## (Mg, Hf) co-doped layered hexagonal Al0.67Sc0.33N with 4.17% Mg and 4.17% Hf on the cation sites, layers held flat, unstressed, disorder represented by a single Al28Sc16Hf2Mg2N48 quasirandom cell
r²SCAN+rVV10 results
effective coordination number of Al: 4.5
average bond distance of Al to its bonded neighbors: 1.981 Å
effective coordination number of Sc: 4.8
average bond distance of Sc to its bonded neighbors: 2.115 Å
effective coordination number of Hf: 4.9
average bond distance of Hf to its bonded neighbors: 2.091 Å

## Aurivillius-phase SrBi2Ta2O9 (Cmc2_1, no. 36), Si-for-Bi substitution (Si_Bi)
HSE06 results
nearest-neighbour Si–O distance, charge state +1: 1.62 Å
off-center displacement of Si (charge state +1): 1.84 Å

## wurtzite GaN (P6_3mc, no. 186), In-for-Ga substitution next to a vacancy on the Ga sublattice (In_Ga–V_Ga), charge 0, spin 3/2, about Cs symmetry, nucleus: Ga with 4 N at 1.92 to 1.95 Å, 3.88 Å from the atom with the most spin, mean of 2 alike
HSE06 results
C_Q(⁶⁹Ga): 9.73 MHz
asymmetry parameter η: 0.27
site spin magnetisation (Voronoi-cell integration): -0.005 electrons
integrated s spin density inside the atomic PAW sphere: -0.006 electrons
p-orbital spin population in the atom's PAW sphere: -0.010 electrons
d-orbital spin population in the atom's PAW sphere: 0.009 electrons

## ZrB2 (P6/mmm, no. 191), In diffusion via vacancies, on the Zr sublattice, in a pair with one Zr vacancy
r2SCAN results
remark: not checked against measurements; activation energies built on it missed their lab check
migration energy in the (001) plane: 5.19 eV
upper bound on the 3D migration barrier: 8.51 eV
highest saddle-point energy for solute jumps, relative to the most stable solute–vacancy pair: 0.81 eV

## the gas-phase protolysis Zr(CH3O)3Cl + CH3OH → Zr(CH3O)4 + HCl
CCSD(T)//ωB97X-D3(BJ) results
remark: the same calculation in ωB97M-V missed its lab check on transition metals' reaction enthalpies
molar reaction enthalpy Δ_rH at T = 298 K: 34.3 kJ mol⁻¹

## α-quartz SiO2(0001), 9.7 geminal silanols/nm², after OH → Cl exchange of 6.3 per nm², one impact of a neutral 25 eV Ar atom, incident along the normal, aimed at a point 0.1 Å from the highest Si atom, on a line that passes 1.97 Å from Cl 2.7 Å above the top and 1.32 Å from H 1.7 Å above the top, slab at 0 K, at the moment of the greatest force on the projectile
r²SCAN molecular dynamics results
remark: the total energy wasn't well conserved; one trajectory, not a mean
projectile's kinetic energy: 6.22 eV

## bare WC(0001), ending in W, ordered monolayer of the thiol C8H18S (R-SH → RS* + ½ H2, R = octyl), 4.55 molecules per nm², 1 per cell
r²SCAN+rVV10 on rev-vdW-DF2 geometries results
remark: not checked against measurements
SAM formation energy per molecule vs the unfunctionalized surface and gas-phase precursor (negative if exothermic): -3.23 eV
work function of the unfunctionalized surface: 5.15 eV

## adsorbed NH3 on Ir(211) (cyclopentadienyl precoverage 1.6 nm⁻²), supercell area of 1.82 nm²
r²SCAN+rVV10//rev-vdW-DF2 results
remark: the same calculation in rev-vdW-DF2 missed its lab check on clean surfaces
binding energy to the surface (negative if bound): -1.35 eV

## monoclinic HfO2(001) hydroxylated to 7.6 bridged OH groups/nm², O atom (bonded to C, and to 2 Hf of the surface; accepting an H bond from O) of intact adsorbed CO2, 0.95 nm⁻² coverage
HSE06 ΔSCF on r²SCAN+rVV10 geometries results
remark: its lab check passed, but had no case like this; a bond of the surface opens
binding energy E_b of the oxygen 1s level with respect to the vacuum level of the surface without adsorbates (calibrated to one measured line): 536.86 eV
O 1s core-level shift with respect to the substrate line: 1.55 eV

## PtAl2 (Fm-3m, no. 225), cubic fluorite phase, isotropic in-plane tensile strain in (111), stress-free along the normal
RPBE results
remark: past the first instability in r2SCAN
average in-plane true stress at 20% biaxial strain: 19.8 GPa
average in-plane true stress at 22% biaxial strain: 14.4 GPa

## bilayer of HfSSe (S-Hf-Se from the bottom) in AbC CaB stacking, stacking sequence read from the bottom up, capital letters denote anions
HSE06-D3(BJ) on r²SCAN+rVV10 geometries results
remark: not checked against measurements
electrostatic potential difference (vacuum above minus vacuum below): -85.5 mV

## TaN (P-6m2, no. 187), Re-for-Ta substitution (Re_Ta), rich limits from the elemental reference phases or the onset of spontaneous vacancy formation, neglecting secondary compound phases
RPBE on r²SCAN geometries results
remark: not checked against measurements
Re impurity formation energy in the Ta-rich limit, referenced to bulk Re: 3.23 eV
Re impurity formation energy in the N-rich limit, referenced to bulk Re: 1.34 eV

## Pd2Si (P-62m, no. 189), C interstitial (C_i), lowest-energy site, C coordinated by 2 Si and 3 Pd
r2SCAN results
remark: rough, from a coarse k-mesh
relaxation volume ΔV_rel: 7.2 Å3

## amorphous In-Ga mixed oxide with a molar In-to-Ga ratio of 1:5, O atom (bonded to 1 In and 2 Ga; 2.90 Å from the defect) at an O vacancy holding one H (charge -1; as H on metal; the missing O was bonded to 1 In and 2 Ga; nearest metals Ga at 1.4 Å, Ga at 1.6 Å, In at 2.4 Å, Ga at 2.8 Å and Ga at 3.4 Å)
r2SCAN results
remark: not checked against measurements; a learned potential made the glass; metals trap two of the electrons, and in HSE06 such forms are almost never as stable as charge +1; without the cell's charged background, about 0.2 eV higher per unit of positive charge; with the core hole its sign may differ
O 1s binding energy shift without final-state effects, relative to the O average in the defect-free film: -0.68 eV
defect-induced initial-state shift in the O 1s binding energy of the same atom: -0.23 eV

## alpha-quartz GeO2 (P3121), Mg on Ge's site, charge +1, spin 3/2, about C2 symmetry, nucleus: O with 1 Ge at 1.82 Å and 1 Mg at 1.97 Å, with the most spin, mean of 2 alike
HSE06 results
remark: a lower, rearranged state exists; the ground state is unsure
p-orbital spin population in the atom's PAW sphere: 0.718 electrons

## ordered Hf0.5Zr0.5O2 (Pc, no. 7), F-for-O substitution next to a Ga-for-Hf substitution (F_O–Ga_Hf), polar orthorhombic phase, Hf and Zr in alternate (001) planes, charge +1, spin 1/2, on the O site with 2 Hf and 1 Zr at a mean 2.11 Å, about C1 symmetry, nucleus: O with 2 Hf at 2.01 to 2.21 Å and 1 Zr at 2.16 Å, 2.68 Å from the atom with the most spin
HSE06 results
remark: a lower, rearranged state exists
isotropic ¹⁷O hyperfine constant A_iso: -7.78 MHz
electron–nuclear dipolar coupling constant T for ¹⁷O (A∥ = A_iso + 2T): -8.28 MHz
¹⁷O quadrupole coupling constant: 1.82 MHz
asymmetry parameter η: 0.52
site spin magnetisation (Voronoi-cell integration): 0.045 electrons
integrated s spin density inside the atomic PAW sphere: 0.001 electrons

## OsAl (Pm-3m), free-standing 0.21 nm thick (110) film, 1 atomic layer
r2SCAN results
remark: this method missed its lab check on elements' work functions; the relaxation wasn't fully converged; magnetic here, unlike the bulk, perhaps spuriously
work function: 4.94 eV

## lone Bi ad-atom directly on RuAl(110), with no layer in between
r²SCAN+rVV10 results
remark: this method missed its lab check on metal adatoms; the program warned about an electronic state; the slab's magnetism may be an artefact
adsorption energy relative to the free atom (negative = bound): -3.869 eV

## β-Si3N4(0001) with 6.0 NH2 and 6.0 NH per nm², O atom (in a molecule with no bond to the surface; bonded to C; accepting an H bond from N, accepting an H bond from O) of intact adsorbed 2,2,6,6-tetramethyl-3,5-heptanedione (enol), coverage 0.67 per nm²
r²SCAN ΔSCF on r²SCAN+rVV10 geometries results
remark: its lab check passed, but had no case like this; less sure, as electrons probably drifted into a level that the hole pulls down
binding energy E_b of the oxygen 1s level with respect to the vacuum level of the surface without adsorbates (calibrated to one measured line): 536.29 eV

## the gas-phase protolysis MoO2I2 + (CH3)3CNH2 → MoO2((CH3)3CNH)I + HI
r²SCAN-D4//ωB97X-D3(BJ) results
remark: the same calculation in ωB97M-V missed its lab check on activation energies
enthalpy of activation at 298 K (singlet pathway, from separated reactants): 22.9 kJ mol⁻¹

## reaction MoCp2Cl2* → Mo(cyclo[CCHCHCHCH])CpCl2* + H* on Mo(110) precovered with 9.1 CO per nm², supercell area of 1.75 nm²
harmonic transition-state theory on optB88-vdW//rev-vdW-DF2 results
remark: the same calculation in rev-vdW-DF2 missed its lab check on clean surfaces' barriers; any barrier to entering the layer is left out; may be too fast, as any rise to the separated fragments isn't counted
log10 of the reactive sticking coefficient at 300 °C, neglecting site blocking by the layer: 0.0

## pristine (110) facet of W, ordered monolayer of the sulfonic acid C18H38O3S (R-SO3H → RSO3* + ½ H2, R = octadecyl), grafting density 3.54 molecules/nm², 1 per simulation cell
rev-vdW-DF2 results
remark: this kind of calculation missed its lab check; such tilts were far too large
tail tilt angle θ from the surface normal: 52 °

## the gas-phase dissociative ionization e⁻ + Pt(CO)3(CNMe) → Pt(CO)2(CNMe)⁺ + CO + 2 e⁻, CNMe: methyl isocyanide
ωB97M-V//ωB97X-D3(BJ) results
remark: not checked against measurements; far from the other functionals
thermochemical threshold at 0 K: 7.89 eV

## bare Cu2O(111), ordered monolayer of the sulfonic acid C6H6O3S (R-SO3H → RSO3* + H*, R = phenyl, H* on a surface anion), 4.84 molecules per nm², 3 per cell
rev-vdW-DF2 results
remark: this kind of calculation missed its lab check; such tilts were far too large; a non-stoichiometric surface may be more stable; not every molecule is bonded to the surface; protons moved, so the layer isn't quite the equation's product; includes a rearrangement of the surface
mean polar angle of the tail axes w.r.t. the surface normal: 51.7 °

## YF3(010) with one added YF3 unit, reaction Y(acac)* + F* + Sn(acac)2(g) → Y(acac)2* + SnF(acac)(g) at the added Y atom (originally bonded to 6 F), 1.66 nm² supercell
rev-vdW-DF2//r²SCAN+rVV10 results
remark: not checked against measurements
reaction energy of ligand uptake: -0.07 eV

## diamond cubic Si, Se on a lattice site next to a Ni interstitial (Se_Si–Ni_i), spin magnetic moments of 1 and 0 μB in charge states +1 and 0, respectively
HISS results
remark: such values missed their lab check
vertical emission energy for radiative capture of an electron by the defect in charge state +1: 0.29 eV
vertical absorption energy for exciting an electron from the defect at charge 0 to the conduction band: 0.41 eV
E_em for hole capture at q = 0 (vertical, if radiative): 1.01 eV
Franck-Condon photoionization energy for hole release from charge +1: 1.14 eV

## Ni (Fm-3m, no. 225), Ta_Ni at the 1/2⟨110⟩ edge dislocation, 1/2⟨110⟩(111) slip system, dislocation line along ⟨112⟩, one defect every 8.7 Å along the dislocation
r²SCAN on RPBE geometries results
remark: this method missed its lab check
segregation energy to the dislocation, sign chosen so that positive means attraction: 0.59 eV

## amorphous Ga-Zn mixed oxide with a molar Ga-to-Zn ratio of 1:5, O atom (bonded to 1 Ga and 3 Zn; 2.85 Å from the defect) at interstitial H (charge -1; as a hydroxyl; nearest metals Zn at 2.3 Å, Zn at 2.3 Å, Ga at 2.4 Å, Zn at 2.4 Å and Zn at 2.6 Å)
r2SCAN results
remark: not checked against measurements; a learned potential made the glass; it may ionize in a larger cell; metals trap two of the electrons, and in HSE06 such forms are almost never as stable as charge +1; without the cell's charged background, about 0.2 eV higher per unit of positive charge; with the core hole its sign may differ
O 1s binding energy shift without final-state effects, relative to the O average in the defect-free film: 0.04 eV
defect-induced initial-state shift in the O 1s binding energy of the same atom: -0.10 eV

## single Ag interstitial in bond-switching amorphous SiO2 of ordinary density, charge q = -1, E_F − E_VBM = E_g/2, mean of the per-cell minimum-energy sites
PBEsol on r²SCAN geometries results
remark: not checked against measurements; the glass is a bond-switching model
insertion energy relative to bulk Ag: 4.03 eV
formation energy with μ_Ag set to the energy of an isolated Ag atom: 0.94 eV

## reaction Co(tmeda)Cl2* + H* → Co(tmeda)Cl* + HCl* on Co/Si-terminated CoSi2(110), tmeda: tetramethylethylenediamine
harmonic transition-state theory on r²SCAN+rVV10//rev-vdW-DF2 results
remark: the same calculation in rev-vdW-DF2 missed its lab check on barriers; the path's real top is probably higher; probably too high; only an estimate, as no saddle converged
log10(k_f/s⁻¹) at 200 °C, per site at unit coverages: 7.5
log10(k_f/s⁻¹) at 300 °C, per site at unit coverages: 9.0
log10(k_f/s⁻¹) at 400 °C, per site at unit coverages: 10.1
base-10 logarithm of the per-site reverse rate constant in s⁻¹ at 300 °C and unit coverages: 12.9

## a shorted capacitor of polar (Pca21) Hf0.5Zr0.5O2 (111) between Ru(0001) electrodes, 6 cation planes thick, ordered alloy, hcp Ru strained to fit the film, abrupt single-domain model, polarization counted from cubic fluorite, with Mo in place of all the outermost cations and 1 O added for each outermost cation at its top interface, polarized toward the top interface
TASK on r²SCAN+rVV10 geometries results
remark: not checked against measurements; rough, as the potential in the film isn't linear; the film became distorted at an interface
top-interface CBO shift from the stoichiometric-interface value: 0.41 eV

## amorphous TiO2, one triplet O2 molecule
transition-state theory on rev-vdW-DF2 on r²SCAN+rVV10 geometries results
remark: not checked against measurements; a learned potential made the glass; the search can miss sites where the gas takes an electron or reacts; uncertain by an order of magnitude or more; a real film may be far more permeable; in some cells what the saddle joins is unconfirmed, or the gas is partly an ion, which semilocal DFT favours, or some of the gas's spin passes to the glass, or the barrier is only a lower bound for its path, or a lower path may be missing, or the top is approximate, as no saddle converged
base-10 logarithm of the dilute-gas permeability P in mol/(m s Pa) at 25 °C, median across 5 cells: -69.6
base-10 logarithm of the dilute-gas permeability P in mol/(m s Pa) at 200 °C, median across 5 cells: -49.6
base-10 logarithm of the dilute-gas permeability P in mol/(m s Pa) at 400 °C, median across 5 cells: -39.5